Computed values

Crystal & Symmetry & System & Method & Remark & Result & experimental value \\
\hline
(11-26)-oriented RbTl$_{3}$Cl$_{2}$F$_{2}$ surface & R-3m & - & r2SCAN+rVV10 & - & γ$_{surf}$ 0.28 J/m2 & - \\
PbHf$_{2}$GeO$_{8}$ & I-42m & - & DFT (r2SCAN) & - & theoretical band-gap energy 1.67 eV & - \\
Ti$_{7}$W$_{2}$C$_{6}$Sb$_{2}$ & C2/m & - & DFT-PBEsol & - & shear elastic modulus 107 GPa; elastic modulus (E) 267 GPa & - \\
In3VO7 & R3m & - & DFT (r2SCAN) & - & B$_{0}$ 107 GPa & - \\
HfTi$_{2}$Nb$_{2}$C$_{4}$As & P6$_{3}$/mmc & - & DFT-PBEsol & - & formation energy per atom -0.88 eV/atom & - \\
TlGa$_{11}$As$_{12}$ & P3m1 & - & DFT (r2SCAN) & - & D$_{calc}$ 5.55 g/cm^3; energy relative to competing phases 19 meV/atom; cohesive energy 3.22 eV/atom & - \\
(10-10)-oriented Sc$_{2}$CSe surface & P6$_{3}$/mmc & - & RPBE & on (10−10), N next to Sc, H to C and Sc & dissociative adsorption barrier of gas-phase NH$_{3}$ (RPBE) 0.01 eV; RPBE energy barrier for NH$_{3}$ dissociation from the molecularly adsorbed state 0.75 eV; NH$_{3}$ dissociation TS energy (RPBE) 0.01 eV & - \\
SnGe9 & I-4m2 & (001) surface & r2SCAN+rVV10 & - & γ$_{surf}$ 1.05 J/m2 & - \\
Li2Mg3W5N10 & R3m & - & DFT (r2SCAN) & - & formation energy per atom -0.95 eV/atom & - \\
Ti$_{5}$Pt$_{2}$B$_{8}$ & Pmmm & - & DFT (r2SCAN) & - & net magnetization 0.00 μ_B/atom & - \\
Ni7Pt4Zn2In3N2 & P4/mmm & (001) surface, no spin & DFT (r2SCAN) & - & γ$_{surf}$ 1.26 J/m2 & - \\
Sr$_{3}$As$_{2}$O$_{6}$ & R3c & - & DFT (r2SCAN) & - & cell volume per atom 16.3 Å³ per atom & - \\
ZnAl$_{2}$SeS$_{3}$ & Pnma & - & r2SCAN+rVV10 & - & theoretical minimum vertical gap between the valence and conduction bands 2.68 eV; theoretical SOC-corrected band gap 2.67 eV & - \\
N24 Na1 Sb6 Sc27 & P31m, No. 157 & - & DFT-PBEsol & - & surface energy weighted by Wulff facet area fractions 0.64 J/m2; percentage area of the main crystallographic form in the equilibrium habit 78 %; equilibrium crystal shape (ECS) flatness 6.76; equilibrium crystal shape (ECS) elongation 1; ECS sphericity 0.54; 5 nm particle formation energy -1.691 eV/atom & - \\
NaCdAlAs2 & Cmc21 & - & r2SCAN+rVV10 & - & cell volume per atom 23.7 Å³ per atom & - \\
Li$_{8}$Co$_{7}$IrC$_{32}$O$_{32}$ & P-43m & - & hybrid DFT (HSE06) & - & theoretical band-gap energy 4.86 eV & - \\
(011)-oriented Cu$_{6}$AuO$_{8}$ surface & Immm & - & PET-MAD, on structures that it relaxed and DFT didn't & on the first side of (011), O next to Cu, H to O & activation energy for H$_{2}$O* dissociation (ML potential energies and geometries) 0.30 eV; MLIP transition-state energy for H$_{2}$O dissociation on MLIP-relaxed structures -0.76 eV; E$_{ads}$(dissociated H$_{2}$O, adjacent fragments, MLIP//MLIP) -1.20 eV & - \\
Cu$_{2}$BeSiTe$_{4}$ & I-4 & - & hybrid DFT (HSE06) & - & theoretical band-gap energy 1.46 eV & - \\
La$_{2}$AlB$_{10}$ & I-4m2 & - & DFT (r2SCAN) & - & net magnetization 0.00 μ_B/atom & - \\
BaMg$_{3}$Mo$_{6}$O$_{16}$ & R-3m & - & DFT (r2SCAN) & - & theoretical band-gap energy 1.14 eV & - \\
Bi$_{12}$SiO$_{20}$ & I23 & - & DFT (r2SCAN) & - & theoretical band-gap energy 2.90 eV & band gap = 3.4 eV (80 K, photocurrent excitation) \\
Co4Ga3Sn & Im-3m & - & r2SCAN+rVV10 & the magnetic order is undecided & net magnetization 0.32 μ_B/atom & - \\
(100)-oriented Co$_{4}$Sc$_{3}$Cr$_{2}$V$_{3}$O$_{16}$ surface & P2$_{1}$ & slab: large & the study of adsorption in HSE06+D4 (starting from r2SCAN's structures) & - & HSE06-D4 adsorption energy of CO -1.41 eV & - \\
Sr$_{7}$Y$_{5}$Os$_{4}$O$_{24}$ & P1 & - & DFT (r2SCAN) & - & formation energy per atom -2.77 eV/atom & - \\
Pd6GaO8 & Fm-3m & (111) surface, slab: large & the study of adsorption in BEEF-vdW (on RPBE's structures) & - & BEEF-vdW uncertainty in the adsorption energy of OH 0.16 eV; BEEF-vdW uncertainty in the adsorption energy of OOH 0.41 eV; spread of the binding energy difference between adsorbed OH and OOH across the BEEF-vdW ensemble 0.26 eV & - \\
Cu2CdGeO4 & I-42m & face: (0 0 1) & a learned potential, on slabs that it relaxed and DFT didn't & - & average surface energy of the equilibrium crystal shape from slabs relaxed with a machine-learned potential rather than DFT 0.64 J/m2; area fraction of the dominant facet family in the Wulff shape (MLIP-relaxed slabs, no DFT relaxation) 37 %; equilibrium morphology flatness from MLFF-optimised slabs without DFT re-optimisation 1.27; elongation of the Wulff construction from slabs optimized with a machine learning interatomic potential but not with DFT 1; equilibrium morphology sphericity (slabs optimised by ML potential, not by DFT) 0.86; proportion of the equilibrium habit covered by {001} faces, based on MLP-relaxed slabs without DFT re-relaxation 30 % & - \\
HfCoP & Pnma & - & DFT (r2SCAN) & - & formation energy per atom -1.10 eV/atom & - \\
Sr$_{2}$RhSn & Amm2 & - & DFT (r2SCAN) & - & formation energy per atom -0.52 eV/atom & - \\
Cs2FeO4 & Pnma & - & r2SCAN+U & - & shear elastic modulus 12 GPa; elastic modulus (E) 32 GPa & - \\
BaScHfAsSe$_{3}$ & Pnma & - & DFT (r2SCAN) & - & B$_{0}$ 63 GPa & - \\
(130)-oriented CuGa$_{15}$As$_{15}$At surface & Cm & - & DFT (r2SCAN) & - & γ$_{surf}$ 0.52 J/m2 & - \\
Zr$_{3}$SnO$_{7}$ & Pmmn & - & DD-r2SCANH with spin-orbit coupling & - & DD-r²SCANH direct–fundamental gap difference E$_{g}$,dir − E$_{g}$ 0.16 eV & - \\